{"compound": "Ni(acac)2 adsorbed on Ni/Si-terminated NiSi(111)", "system": "acac: acetylacetonate", "method": "rev-vdW-DF2", "remark": "this method missed its lab check on binding energies; an adsorbed state has a lower form, perhaps behind a barrier", "ΔG of adsorption at 200 °C and a pressure of 10 Pa, harmonic adsorbate model [eV]": -0.91, "ΔG of adsorption at 300 °C and a pressure of 10 Pa, harmonic adsorbate model [eV]": -0.58, "ΔG of adsorption at 400 °C and a pressure of 10 Pa, harmonic adsorbate model [eV]": -0.26}
{"compound": "GaAs (F-43m) with Ge on 6.25% of the Ga sites (1.4×10²¹ cm⁻³)", "system": "periodic array of neutral dopants, at the undoped r2SCAN lattice, no spin-orbit coupling", "method": "HSE06 on r2SCAN geometries", "remark": "not checked against measurements", "shift of the lowest split CBM level upon doping [eV]": -0.295, "spectral weight of the lowest level of the split conduction band edge [%]": 85, "change in energy on doping of the second-lowest level arising from the conduction band edge splitting [eV]": 0.598, "spectral weight of the second-lowest level formed by splitting of the conduction band edge Ec [%]": 13}
{"compound": "2H-MoTe2", "system": "Sb substituting for Mo (Sb_{Mo})", "method": "r2SCAN+rVV10 with HSE06 band edges", "remark": "this method missed its lab check", "q_max (stable charge states) [e]": 1}
{"compound": "β-phase Si3N4 (0001) surface with areal densities of 6.0 NH2/nm² and 6.0 NH/nm²", "system": "band of the bend of NH bonded to two Si (mixed with the torsion of NH2 bonded to Si; the 4th highest in wavenumber of 4 such; one mode per cell) at the reacting site before the step N-HfCl3* + NH3 → N-HfCl2(NH2)* + HCl (earlier: HfCl4 binds at N-H and loses Cl as HCl), 1.5 nm² per periodic cell", "method": "PBEsol", "remark": "not checked against measurements; rough, from few k-points", "IR intensity per cell summed over both in-plane directions [km/mol]": 19}
{"compound": "the reaction Cu(CH3)* → Cu* + CH3* on Al-terminated θ-CuAl2(001)", "method": "harmonic transition-state theory on optB88-vdW//rev-vdW-DF2", "remark": "the same calculation in rev-vdW-DF2 missed its lab check on barriers; the saddle has no imaginary mode on a rigid slab", "base-10 logarithm of the forward reaction rate constant in s⁻¹ at 200 °C": 8.9, "base-10 logarithm of the forward reaction rate constant in s⁻¹ at 300 °C": 9.3, "base-10 logarithm of the forward reaction rate constant in s⁻¹ at 400 °C": 9.6}
{"compound": "amorphous InGaZnO4 of low density (4.75 g/cm³)", "system": "13 non-hydroxyl O atoms (those within 4 Å of the defect) at interstitial H (charge +1; as a hydroxyl; nearest metals Zn at 2.5 Å, In at 2.6 Å, Zn at 2.6 Å, In at 2.8 Å and In at 3.0 Å)", "method": "r2SCAN", "remark": "not checked against measurements; a learned potential made the glass; without the cell's charged background, about 0.2 eV higher per unit of positive charge", "mean O 1s ΔBE (initial state, same atoms, defective minus defect-free) [eV]": 0.18}
{"compound": "transition state of the gas-phase silylation Pt(CH3)2(cod) + SiH4 → Pt(SiH3)(CH3)(cod) + CH4", "system": "singlet path, step 2 of 2; cod: 1,5-cyclooctadiene", "method": "ωB97X-D3(BJ)", "H–C separation for the bond created by the reaction [Å]": 1.56, "hydrogen-carbon bond order from Mayer analysis for the bond that the reaction forms": 0.40}
{"compound": "amorphous 5:1:6 indium-gallium-zinc oxide", "system": "O atom (bonded to 3 In and 1 Zn; 1.64 Å from the defect) at interstitial H (charge -1; as a hydroxyl; nearest metals In at 2.5 Å, In at 2.6 Å, Zn at 2.6 Å, Zn at 2.7 Å and In at 2.9 Å)", "method": "r2SCAN", "remark": "such values missed their lab check; a learned potential made the glass; it may ionize in a larger cell; metals trap two of the electrons, and in HSE06 such forms are almost never as stable as charge +1; includes a lasting rearrangement of the glass", "oxygen-17 quadrupolar coupling C_Q [MHz]": -1.45, "EFG asymmetry parameter η": 0.69}
{"compound": "gaseous W(O)HF3", "method": "PBE0-D3(BJ)", "molecular dipole moment [D]": 0.58, "highest occupied molecular orbital (HOMO) energy [eV]": -10.20, "computed ε_LUMO − ε_HOMO [eV]": 6.39, "zero point energy [kJ/mol]": 48.0, "molar entropy under standard conditions of pressure, 298 K [J/(mol K)]": 335, "harmonic vibrational frequency of the most intense IR band [cm⁻¹]": 698}
{"compound": "amorphous In-Zn oxide (In:Zn = 1:1)", "system": "O atom (neighbours Zn at 2.08 Å (which has 4 O), In at 2.11 Å (5 O), In at 2.23 Å (6 O), In at 2.25 Å (5 O)), defect-free, quenched sample 2, 1 eV broadening, energy scale calibrated to ZnO's measured peak", "method": "r2SCAN with a full core hole", "remark": "such values missed their lab check; a learned potential made the glass", "O K-edge XANES onset energy at σ = 0.25 Mb [eV]": 531.41, "normalized first moment of the O K-edge XAS spectrum over 528–548 eV [eV]": 538.20, "location of the 1st of 3 maxima in the O K-edge absorption cross-section [eV]": 532.8, "energy of the 2nd of 3 maxima in the oxygen K-edge X-ray absorption spectrum [eV]": 537.2, "energy of the 3rd of 3 absorption maxima at the oxygen K edge [eV]": 542.6}
{"compound": "short-circuited Ag(111)/Pca2_1-ZrO2(001)/Ag(111) heterostructure", "system": "MFM stack with abrupt interfaces, single-domain FE of 8 cation layers, FCC silver strained to the FE lattice, P counted from nonpolar cubic fluorite", "method": "LDA on r2SCAN+rVV10 geometries", "remark": "the same calculation in r2SCAN+rVV10 missed its lab check; the electrode is strained by up to 5.3%; includes any change in the interface's bonding", "n-type SBH difference between polarization states (away from minus toward the electrode) [eV]": 0.17}
{"compound": "TiAlN2", "space_group": "I41/amd", "system": "F migration by the interstitial mechanism, at rest F takes a site of N and pushes that atom out, in the fastest direction, along [001], under 1 bar of F2, as if the solution stayed dilute and no compound formed", "method": "r2SCAN + harmonic transition-state theory", "remark": "not checked against measurements; reaching this path from the most stable site may cost more", "common logarithm of the permeability coefficient in atoms per metre per second at 100 °C": -20.4, "common logarithm of the permeability coefficient in atoms per metre per second at 400 °C": -3.3, "common logarithm of the permeability coefficient in atoms per metre per second at 800 °C": 4.6}